First-principles data

MnNi2Ga3 in P4/mmm by DFT-r2SCAN (remark: not the ground state) => enthalpy of formation -0.31 eV/atom
Ag2AlSbSe4 in Cmme by DFT-PBEsol => enthalpy of formation -0.29 eV/atom
Ca2PH in P4/nmm by rSCAN (remark: doubtful: it includes the strain energy of another functional's geometry) => enthalpy of formation -1.07 eV/atom
CsY2TlS4 in P-6m2 by WC => enthalpy of formation -1.90 eV/atom
B1 YN by DFT-r2SCAN => enthalpy of formation -1.98 eV/atom; vs expt.: formation enthalpy = -71.5 kcal/mol (fcc, 298 K)
In8As7Sb in R3 by DFT (LDA) => enthalpy of formation -0.10 eV/atom
Ga2Sc2Se3Te3 in P2/m by DFT (LDA) => enthalpy of formation -0.91 eV/atom
TiNi4Zn2Ge in P4/mmm by DFT-r2SCAN => enthalpy of formation -0.29 eV/atom